DFT results

Rh2SbTi (I4/mmm) was studied in r2SCAN meta-GGA, where its mean interband ε″ (800–2500 nm) equals 26.
The 99Ru Mössbauer spectrum of CuRu4Y5 (P4/mmm) was studied in r2SCAN meta-GGA, where its average isomer shift relative to Ru metal equals -0.17 mm/s.
Au3PdSn4 (P2/c) was studied in r2SCAN meta-GGA, where its average Bader volume per Pd atom equals 20.4 Å³, its average Bader volume per Au atom equals 24.1 Å³ and its average Bader volume per Sn atom equals 20.3 Å³.
F6PuRbTl2 (P2_1/c) was studied in r2SCAN meta-GGA, where its magnetic moment equals 0.50 μB per atom.
LaNNi2P (Cmcm) was studied in r2SCAN meta-GGA, where its absolute value of the nuclear quadrupole coupling constant of nitrogen equals 2.84 MHz and its maximum nitrogen nuclear quadrupole resonance (NQR) frequency equals 2.34 MHz.
LaPt4Zn6 (P-6m2) was studied in r2SCAN meta-GGA, where its C_abs/V of a small sphere in water (400–700 nm) equals 20 μm²/μm³ and its C_abs/V of a small sphere in water (700–1350 nm) equals 3.3 μm²/μm³.
Ta5Rh (Cmmm) was studied in r2SCAN meta-GGA, where its interband contribution to ε2 at 0.5 eV equals 98, its interband contribution to ε2 at 0.75 eV equals 81, its interband contribution to ε2 at 1 eV equals 59, its interband contribution to ε2 at 1.25 eV equals 45, its interband contribution to ε2 at 1.5 eV equals 34 and its interband contribution to ε2 at 2 eV equals 23.
Within HSE06 hybrid DFT, RuTeSe (P21/c) is found to have a calculated energy band gap of 1.27 eV.
CoKO2 (P4/nmm) was studied in r2SCAN+U, where its 3p-projected electron count per K site in the occupied bands equals 5.9, its DOS-weighted average of E − E_VBM over occupied K 3p states equals -12.45 eV, its 3d-projected electron count per Co site in the occupied bands equals 6.9, its DOS-weighted average of E − E_VBM over occupied Co 3d states equals -4.18 eV, its 2p-projected electron count per O site in the occupied bands equals 5.1 and its DOS-weighted average of E − E_VBM over occupied O 2p states equals -2.55 eV.
Ga6NiPt (C2/m) was studied in r2SCAN meta-GGA, where its electric field gradient Vzz at Ni equals 2.30 ×10²¹ V/m², its electric field gradient asymmetry η at the nickel nucleus equals 0.71, its absolute value of the nuclear quadrupole coupling constant of nickel equals 9.01 MHz and its maximum nickel nuclear quadrupole resonance (NQR) frequency equals 4.87 MHz.
Within r2SCAN+rVV10, santite (KB5O6(OH)4·2H2O) is found to have a K0 of 28 GPa.
Zr2FePtSb2 (I-42d) was studied in HSE06 hybrid DFT, where its calculated energy band gap equals 1.54 eV.